Calculated properties

compound; space group; functional; bulk modulus [GPa]
Ca2FeNi3P4; P-4m2, No. 115; r²SCAN; 114